formula  system  theory  remark  theoretical change in the band gap (undoped host with as many holes in jellium) [eV]  rise of the absorption edge (undoped host with as many holes in jellium) [eV]  optical effective mass (undoped host with as many holes in jellium) [m_e]  unscreened plasma energy (undoped host with as many holes in jellium) [eV]
Sn-doped GaAs (F-43m, 6.25% of As sites substituted, 1.4×10²¹ cm⁻³)  neutral dopants in a periodic supercell, undoped r2SCAN lattice parameters, without SOC  HSE06 on r²SCAN geometries  this method missed its lab check  -0.024  0.633  0.429  2.10